{"compound": "monoclinic Mn3(AsO4)2 (manganese(II) arsenate)", "space_group": "P2_1/c", "method": "HSE06 hybrid DFT", "calculated least direct gap [eV]": 3.46}
{"compound": "triclinic SrCaMnP2O8", "space_group": "P-1", "method": "r2SCAN+U", "calculated least direct gap [eV]": 4.51}
{"compound": "InGeS3", "space_group": "P-31m", "method": "HSE06 hybrid DFT", "calculated least direct gap [eV]": 2.65, "calculated band gap with spin-orbit coupling [eV]": 1.91}
{"compound": "triclinic Yb2Te4SO14", "space_group": "P-1", "method": "r2SCAN meta-GGA", "calculated least direct gap [eV]": 0.53, "calculated band gap with spin-orbit coupling [eV]": 0.49}
{"compound": "hexagonal NdK3Si2O7", "space_group": "P6_3/mcm", "method": "r2SCAN meta-GGA", "remark": "4f levels left out", "calculated least direct gap [eV]": 4.10}
{"compound": "rhombohedral RbSbS2O8", "space_group": "R32", "method": "HSE06 hybrid DFT", "calculated least direct gap [eV]": 5.23, "calculated band gap with spin-orbit coupling [eV]": 4.90, "calculated least direct gap with spin-orbit coupling [eV]": 4.94}
{"compound": "Sr2MnGaO5", "space_group": "Ima2", "method": "HSE06 hybrid DFT", "calculated least direct gap [eV]": 3.01}
{"compound": "rhombohedral Al2TlKCl8", "space_group": "R-3", "method": "HSE06 hybrid DFT", "calculated least direct gap [eV]": 6.61, "calculated band gap with spin-orbit coupling [eV]": 5.99, "calculated least direct gap with spin-orbit coupling [eV]": 6.04}
{"compound": "trigonal Fr2GeF6", "space_group": "P-3m1", "method": "HSE06 hybrid DFT", "calculated least direct gap [eV]": 8.20, "calculated band gap with spin-orbit coupling [eV]": 7.67, "calculated least direct gap with spin-orbit coupling [eV]": 7.67}
{"compound": "cubic NpMnRa2O6", "space_group": "Fm-3m", "method": "r2SCAN+U", "calculated least direct gap [eV]": 1.75, "calculated band gap with spin-orbit coupling [eV]": 1.67}
{"compound": "triclinic Mn3Li5O8", "space_group": "P1", "method": "r2SCAN+U", "calculated least direct gap [eV]": 1.46}
{"compound": "triclinic AlCu2Ba2F12", "space_group": "P-1", "method": "HSE06 hybrid DFT", "calculated least direct gap [eV]": 0.91}
{"compound": "tetragonal WFr2F6", "space_group": "I4/mmm", "method": "r2SCAN+U", "calculated least direct gap [eV]": 2.35, "calculated band gap with spin-orbit coupling [eV]": 2.23}
{"compound": "LiAg2Br2Cl", "space_group": "Cmc21", "method": "HSE06 hybrid DFT", "calculated least direct gap [eV]": 3.42, "calculated band gap with spin-orbit coupling [eV]": 3.38}
{"compound": "BaTeS2", "space_group": "Imm2", "method": "r2SCAN+rVV10", "calculated least direct gap [eV]": 1.25, "calculated band gap with spin-orbit coupling [eV]": 1.04}
{"compound": "triclinic C8H22Al2F2N2O8P2", "space_group": "P-1", "method": "HSE06 hybrid DFT", "calculated least direct gap [eV]": 7.67, "calculated band gap with spin-orbit coupling [eV]": 7.66}